Simulation summary

With SevenNet-l3i5+D3(BJ) (machine-learned potential), we obtain for AgBiOSe (space group P4/nmm) (-3% biaxial strain in the (110) plane) a mean atomic volume of 18 Å³ per atom.
With WC, we obtain for trigonal ordered Si0.5Ge0.5 (space group P-3m1) ((0001) biaxial strain, ε = +0.75%) a mean atomic volume of 22 Å³ per atom.
With PBEsol, we obtain for ZnInCd3 (space group Cm) a mean atomic volume of 22 Å³ per atom.
With r2SCAN, we obtain for monoclinic CdZnAl2In2O8 (space group Cm) a mean atomic volume of 12 Å³ per atom.